crystal  case  functional  remark  result
amorphous InGaZnO4 of low density (5.53 g/cm³)  Zn atom (bonded to 4 O; 3.41 Å from the defect) at interstitial H (charge -1; as H on metal; nearest metals Zn at 1.6 Å, Zn at 1.7 Å, In at 3.2 Å, In at 3.4 Å and Zn at 3.4 Å)  HSE06 on r²SCAN geometries  such values missed their lab check; a learned potential made the glass; usually not the lowest form at this charge  ⁶⁷Zn quadrupolar coupling constant C_Q -17.6 MHz
amorphous In-Zn oxide (In:Zn = 1:3)  Zn atom (bonded to 4 O; to 5 O without the defect; 3.64 Å from the defect) at interstitial H (charge -1; as a hydroxyl; nearest metals Zn at 2.3 Å, Zn at 2.4 Å, In at 2.7 Å, Zn at 2.7 Å and Zn at 2.8 Å)  LAK on r²SCAN geometries  such values missed their lab check; a learned potential made the glass; it may ionize in a larger cell; metals trap two of the electrons, and in HSE06 such forms are almost never as stable as charge +1  ⁶⁷Zn quadrupolar coupling constant C_Q -21.1 MHz
amorphous In-Ga-Zn-O (In:Ga:Zn = 1:1:4)  Zn atom (bonded to 4 O; 3.21 Å from the defect) at an O vacancy holding two H (charge +2; as one H on metal and a hydroxyl; the missing O was bonded to 1 Ga and 2 Zn; nearest metals Ga at 1.8 Å, Zn at 1.9 Å, Zn at 2.9 Å, Ga at 3.3 Å and Zn at 3.4 Å)  LAK on r²SCAN geometries  such values missed their lab check; a learned potential made the glass; the sign means little, as η is near 1  ⁶⁷Zn quadrupolar coupling constant C_Q 14.6 MHz
amorphous In-Zn oxide (In:Zn = 1:5)  Zn atom (bonded to 4 O; 3.38 Å from the defect) at an O vacancy holding one H (charge -1; as H on metal; the missing O was bonded to 4 Zn; nearest metals Zn at 1.8 Å, Zn at 1.9 Å, Zn at 2.4 Å, Zn at 2.6 Å and Zn at 3.2 Å)  LAK on r²SCAN geometries  such values missed their lab check; a learned potential made the glass; it may ionize in a larger cell; metals trap two of the electrons, and in HSE06 such forms are almost never as stable as charge +1  ⁶⁷Zn quadrupolar coupling constant C_Q -17.4 MHz
amorphous In-Ga-Zn oxide (In:Ga:Zn = 4:2:3)  Zn atom (bonded to 4 O at 1.95 to 2.06 Å), defect-free, quenched sample 5  r²SCAN  such values missed their lab check; a learned potential made the glass  ⁶⁷Zn quadrupolar coupling constant C_Q -11.4 MHz; asymmetry parameter η of the electric field gradient tensor 0.58
amorphous Ga-Zn mixed oxide with a molar Ga-to-Zn ratio of 2:1  Zn atom (bonded to 5 O; 3.66 Å from the defect) at interstitial H (charge -1; as a hydroxyl; nearest metals Zn at 2.6 Å, Zn at 2.6 Å, Zn at 2.6 Å, Zn at 2.7 Å and Zn at 2.7 Å)  r²SCAN  such values missed their lab check; a learned potential made the glass; metals trap two of the electrons, and in HSE06 such forms are almost never as stable as charge +1; includes a lasting rearrangement of the glass  ⁶⁷Zn quadrupolar coupling constant C_Q 25.3 MHz; asymmetry parameter η of the electric field gradient tensor 0.41
amorphous In-Ga-Zn-O (In:Ga:Zn = 5:1:6)  Zn atom (bonded to 4 O; to 5 O without the defect; 3.75 Å from the defect) at interstitial H (charge -1; as a hydroxyl; nearest metals Zn at 2.4 Å, In at 2.6 Å, In at 2.8 Å, In at 2.9 Å and In at 3.1 Å)  HSE06 on r²SCAN geometries  such values missed their lab check; a learned potential made the glass; metals trap two of the electrons, and in HSE06 such forms are almost never as stable as charge +1; includes a lasting rearrangement of the glass  ⁶⁷Zn quadrupolar coupling constant C_Q 23.1 MHz
amorphous In-Ga-Zn-O (In:Ga:Zn = 1:1:2)  Zn atom (bonded to 4 O; 3.21 Å from the defect) at an O vacancy holding two H (charge +2; as one H on metal and a hydroxyl; the missing O was bonded to 3 In and 1 Zn; nearest metals Zn at 1.9 Å, In at 2.0 Å, In at 2.3 Å, In at 2.9 Å and Zn at 3.7 Å)  HSE06 on r²SCAN geometries  such values missed their lab check; a learned potential made the glass; the sign means little, as η is near 1  ⁶⁷Zn quadrupolar coupling constant C_Q -11.4 MHz